Simulation summary

Crystal, Symmetry, System, Theory, Remark, Result
CuPd₂Zr, #139, "(100) facet, 5.9 Å thick film", BEEF-vdW, doubtful: it includes the strain energy of another functional's geometry, surface energy σ 1.84 J m⁻²
BaNb₅O₈, #83, "neutral vacancy on the niobium sublattice (V(Nb)) (5-fold site), 28-atom cell, μi = μi(pure element)", MACE-MPA-0 (machine-learned potential), -, E_f 2.98 eV
Y5Ge3, P63/mcm, -, DFT (LDA), -, D(E) averaged from about 0.4 eV below to about 0.4 eV above EF 0.645 states/eV per atom
L12 FeNi₃, -, "magnesium incorporated on the nickel sublattice (Mg(Ni)), 1/24 substitution", DFT (r2SCAN), -, D(E) averaged from about 0.4 eV below to about 0.4 eV above EF 0.621 states/eV per atom; near-EF spin polarization -61.09 %; largest on-site spin moment 3.133 μ_B
CdSe₂Te₂Zn₃, #156, "(112̄0) facet, 6.3 Å thick film", DFT (LDA), -, valence band maximum below the vacuum level 5.75 eV
AuPd₉Ta₂, #123, "neutral palladium on the tantalum site (Pd(Ta)), 24-atom simulation cell", hybrid DFT (HSE06), -, D(E) averaged from about 0.4 eV below to about 0.4 eV above EF 0.378 states/eV per atom
Mo₃S₅Te, -, "selenium incorporated on the sulfur sublattice (Se(S)) (site 3 of 5) in a sheet, 1/15 substitution", hybrid DFT (HSE06), doubtful, conduction band minimum below the vacuum level 3.52 eV
Ca2IrPt3Si4, C222, "Zr substituting for Ca, 1 in 6", rMS-RPBEl, -, D(E) averaged from about 0.4 eV below to about 0.4 eV above EF 0.362 states/eV per atom
BaSr₂Zn₄, #71, "(100) facet, 8.8 Å thick film", r2SCAN+SOC, doubtful: it includes the strain energy of another functional's geometry, surface energy σ 0.58 J m⁻²
Ga₂GeS, #122, "(110) facet, 4.0 Å thick film", DFT (r2SCAN), -, surface energy σ 0.51 J m⁻²
InAl2GaP3As, Pm, -, GFN1-xTB (tight binding), -, Voigt–Reuss–Hill shear modulus 30.89 GPa; E_VRH 80.67 GPa; energy relative to the composition-weighted average of InGa₃P₃As and InAl₃P₃As in their Pm forms -32.95 meV atom⁻¹; ν (Hill average) 0.306; empirically estimated Vickers hardness 4.664 GPa; isotropic aggregate VP 5.458 km/s
Pt₃Ti₅, #65, "neutral vacancy on the platinum sublattice (V(Pt)) (next to 4 Pt and 8 Ti), 32-atom simulation cell", DFT (r2SCAN), -, average outward movement of the atoms coordinating the defect site -0.048 Å; displacement d_max of the most displaced host atom 0.185 Å
CrS₂, #160, "two-dimensional (2D) nanosheet, 3 monolayers", HSE06+D3, -, calculated minimum vertical band gap 1.408 eV
PdRh₂Ru, #166, "(112̄0) facet, 9.4 Å thick film", hybrid DFT (HSE06), -, calculated band gap 0.00 eV
Mn3Al4, I4/mmm, "Zn substituting for Mn (8-fold site), 1 in 15", r2SCAN+rVV10, doubtful: it includes the strain energy of another functional's geometry, ΔE_sub 0.57 eV
AgCr₂CuSe₈Sn₂, #44, -, DFT (r2SCAN), -, density ρ 5.904 g/cm3; average distance from each atom to its closest neighbor 2.532 Å; cell parameter a 7.612 Å; b lattice parameter 7.803 Å; unit cell dimension c 10.84 Å; avg. distance from Cu to its 4 NNs 2.461 Å
Ag₃Ca₄PdZn₂, #5, -, r2SCAN+SOC, doubtful: it includes the strain energy of another functional's geometry, energy relative to the composition-weighted average of Ca₂Pd₂Zn and Ca₂Ag₂Zn in their Immm forms 7.03 meV atom⁻¹
ScCoNiGe2, I-4m2, -, DFT (r2SCAN), doubtful: it includes the strain energy of another functional's geometry, ΔHf -0.56 eV per atom
Pd₅Pt₂, #12, "neutral vacancy on the platinum sublattice (V(Pt)), 28-atom simulation cell", DFT (r2SCAN), -, average outward movement of the atoms coordinating the defect site -0.046 Å; displacement d_max of the most displaced host atom 0.086 Å
Sn₂YZn, -, "(100) thin film, ≈9 Å thick, Sn → Si substitution at the outermost Sn sites", DFT (r2SCAN), -, work function Φ 3.90 eV
V6AlGe, Pm-3, -, PBEsol+DMFT, -, maximum dynamically screened moment of a d shell in the paramagnetic state 0.402 μ_B; maximum instantaneous local moment of a d shell 1.919 μ_B
SrCuO2, Cmcm, "Ru substituting for Cu, 1 in 8", BLYP, -, D(E) averaged from about 0.4 eV below to about 0.4 eV above EF 0.244 states/eV per atom; largest on-site spin moment 2.005 μ_B
AgAu₄Pd₃Sn₈, #164, -, optB88-vdW, -, D(E) averaged from about 0.4 eV below to about 0.4 eV above EF 0.383 states/eV per atom
Cs₂F₆Ge, #225, -, DFT-PBEsol, -, calculated maximum gap around the Fermi energy 6.241 eV; calculated HOMO-LUMO energy gap ΔEHL 6.241 eV
O₇V₂Y₂, #12, "(110) facet, 16.0 Å thick film", DFT-PBEsol, -, net spin moment 0.18 Bohr magnetons per atom
AuInScZn, #216, "(110) facet, 7.0 Å thick film", optB88-vdW, doubtful, D(E) averaged from about 0.2 eV below to about 0.2 eV above EF 0.665 states/eV per atom
ordered GaTe₀.₂₅Se₀.₇₅, #31, "bromine incorporated on the tellurium sublattice (Br(Te)), 1/4 substitution", HSE06+D3(BJ), doubtful: it includes the strain energy of another functional's geometry, ΔE_sub 0.54 eV
La₃RhSe₂, -, "(001) thin film, ca. 9 Å thick, in the ordered crystal's own setting, outermost Se sites occupied by Te", BEEF-vdW, -, D(E) averaged from about 0.2 eV below to about 0.2 eV above EF 0.864 states/eV per atom
Pd₂Se₃, #63, "two-dimensional (2D) nanosheet, 3 monolayers", GW (G₀W₀@r2SCAN), -, calculated band gap 0.83 eV
AgCu2, Cm, "neutral Ag vacancy (site 1 of 3), 36-atom cell", DFT (LDA), -, D(E) averaged from about 0.4 eV below to about 0.4 eV above EF 0.294 states/eV per atom
CoFe₄NiPt₂, #99, -, DFT-PBEsol, -, net spin moment 1.74 Bohr magnetons per atom
La4SbSe2S, Imma, "(110) surface, 9.1 Å film", HISS, -, calculated band gap 0.00 eV